HfC (hafnium(IV) carbide) (space group Fm-3m, No. 225), one H atom captured by the C monovacancy | RPBE on rescaled r2SCAN geometries (remark: not checked against measurements) | log₁₀ cv for 50% H trapping at 100 °C (cv in vacancies per host atom): -23.3 | log₁₀ cv for 50% H trapping at 400 °C (cv in vacancies per host atom): -12.8 | log₁₀ cv for 50% H trapping at 800 °C (cv in vacancies per host atom): -8.1
TiN (titanium(III) nitride) (space group Fm-3m, No. 225), one H atom captured by the Ti monovacancy | PBEsol on rescaled r2SCAN geometries (remark: not checked against measurements) | log₁₀ cv for 50% H trapping at 100 °C (cv in vacancies per host atom): -26.0 | log₁₀ cv for 50% H trapping at 400 °C (cv in vacancies per host atom): -14.8 | log₁₀ cv for 50% H trapping at 800 °C (cv in vacancies per host atom): -9.5
TaC (tantalum(IV) carbide) (space group Fm-3m, No. 225), one H atom captured by the Ta monovacancy | r2SCAN meta-GGA (remark: not checked against measurements) | log₁₀ cv for 50% H trapping at 100 °C (cv in vacancies per host atom): -25.4 | log₁₀ cv for 50% H trapping at 400 °C (cv in vacancies per host atom): -14.3 | log₁₀ cv for 50% H trapping at 800 °C (cv in vacancies per host atom): -9.2
RuTi (space group Pm-3m), H trapped at a vacancy of Ti | RPBE on rescaled r2SCAN geometries (remark: not checked against measurements; it has a very soft mode at the vacancy, so its vibrations are rough) | log₁₀ cv for 50% H trapping at 100 °C (cv in vacancies per host atom): -12.4 | log₁₀ cv for 50% H trapping at 400 °C (cv in vacancies per host atom): -7.2 | log₁₀ cv for 50% H trapping at 800 °C (cv in vacancies per host atom): -4.8
MoN (molybdenum mononitride) (space group Pnma, No. 62), one H atom captured by the Mo monovacancy | r2SCAN meta-GGA (remark: not checked against measurements) | log₁₀ cv for 50% H trapping at 100 °C (cv in vacancies per host atom): -21.4 | log₁₀ cv for 50% H trapping at 400 °C (cv in vacancies per host atom): -12.1 | log₁₀ cv for 50% H trapping at 800 °C (cv in vacancies per host atom): -7.7
Ti2N (space group P42/mnm), H trapped at a vacancy of N | RPBE on rescaled r2SCAN geometries (remark: not checked against measurements) | log₁₀ cv for 50% H trapping at 100 °C (cv in vacancies per host atom): -5.1 | log₁₀ cv for 50% H trapping at 400 °C (cv in vacancies per host atom): -3.0 | log₁₀ cv for 50% H trapping at 800 °C (cv in vacancies per host atom): -2.0
ZrC (zirconium(IV) carbide) (space group Fm-3m, No. 225), one H atom captured by the Zr monovacancy | PBEsol on rescaled r2SCAN geometries (remark: not checked against measurements; the lone vacancy reconstructs, with host C displaced off the lattice sites) | log₁₀ cv for 50% H trapping at 100 °C (cv in vacancies per host atom): -24.0 | log₁₀ cv for 50% H trapping at 400 °C (cv in vacancies per host atom): -13.4 | log₁₀ cv for 50% H trapping at 800 °C (cv in vacancies per host atom): -8.5
Ni (nickel) (space group Fm-3m, No. 225), bound vacancy–hydrogen pair, ferromagnetically ordered | RPBE (remark: not checked against measurements) | log₁₀ cv for 50% H trapping at 100 °C (cv in vacancies per host atom): -4.2 | log₁₀ cv for 50% H trapping at 400 °C (cv in vacancies per host atom): -2.7 | log₁₀ cv for 50% H trapping at 800 °C (cv in vacancies per host atom): -2.0
WN (tungsten mononitride) (space group Pm-3m, No. 221), one H atom captured by the W monovacancy | PBEsol on rescaled r2SCAN geometries (remark: not checked against measurements) | log₁₀ cv for 50% H trapping at 100 °C (cv in vacancies per host atom): -8.3 | log₁₀ cv for 50% H trapping at 400 °C (cv in vacancies per host atom): -5.3 | log₁₀ cv for 50% H trapping at 800 °C (cv in vacancies per host atom): -3.8
TiAl3 (titanium trialuminide) (space group I4/mmm, No. 139), one H atom captured by the Al monovacancy, most stable of the nonequivalent Al vacancy sites | PBEsol on rescaled r2SCAN geometries (remark: not checked against measurements) | log₁₀ cv for 50% H trapping at 100 °C (cv in vacancies per host atom): -8.5 | log₁₀ cv for 50% H trapping at 400 °C (cv in vacancies per host atom): -5.3 | log₁₀ cv for 50% H trapping at 800 °C (cv in vacancies per host atom): -3.7
TaN (tantalum(III) nitride) (space group P-62m, No. 189), one H atom captured by the Ta monovacancy, most stable of the nonequivalent Ta vacancy sites | PBEsol on rescaled r2SCAN geometries (remark: not checked against measurements) | log₁₀ cv for 50% H trapping at 100 °C (cv in vacancies per host atom): -17.7 | log₁₀ cv for 50% H trapping at 400 °C (cv in vacancies per host atom): -10.2 | log₁₀ cv for 50% H trapping at 800 °C (cv in vacancies per host atom): -6.7
V2AlC (space group P63/mmc), H trapped at a vacancy of Al | RPBE on rescaled r2SCAN geometries (remark: not checked against measurements) | log₁₀ cv for 50% H trapping at 100 °C (cv in vacancies per host atom): -14.1 | log₁₀ cv for 50% H trapping at 400 °C (cv in vacancies per host atom): -8.0 | log₁₀ cv for 50% H trapping at 800 °C (cv in vacancies per host atom): -5.1
VN (space group P-6m2), H trapped at a vacancy of N | r2SCAN meta-GGA (remark: not checked against measurements) | log₁₀ cv for 50% H trapping at 100 °C (cv in vacancies per host atom): -15.0 | log₁₀ cv for 50% H trapping at 400 °C (cv in vacancies per host atom): -8.5 | log₁₀ cv for 50% H trapping at 800 °C (cv in vacancies per host atom): -5.6
ZrN (zirconium(III) nitride) (space group Fm-3m, No. 225), one H atom captured by the N monovacancy | PBEsol on rescaled r2SCAN geometries (remark: not checked against measurements) | log₁₀ cv for 50% H trapping at 100 °C (cv in vacancies per host atom): -28.4 | log₁₀ cv for 50% H trapping at 400 °C (cv in vacancies per host atom): -15.9 | log₁₀ cv for 50% H trapping at 800 °C (cv in vacancies per host atom): -10.2
TiC (titanium(IV) carbide) (space group Fm-3m, No. 225), one H atom captured by the C monovacancy | PBEsol on rescaled r2SCAN geometries (remark: not checked against measurements) | log₁₀ cv for 50% H trapping at 100 °C (cv in vacancies per host atom): -27.0 | log₁₀ cv for 50% H trapping at 400 °C (cv in vacancies per host atom): -14.9 | log₁₀ cv for 50% H trapping at 800 °C (cv in vacancies per host atom): -9.3
RhSi (rhodium monosilicide) (space group Pnma, No. 62), one H atom captured by the Si monovacancy | PBEsol on rescaled r2SCAN geometries (remark: not checked against measurements) | log₁₀ cv for 50% H trapping at 100 °C (cv in vacancies per host atom): -15.7 | log₁₀ cv for 50% H trapping at 400 °C (cv in vacancies per host atom): -8.8 | log₁₀ cv for 50% H trapping at 800 °C (cv in vacancies per host atom): -5.6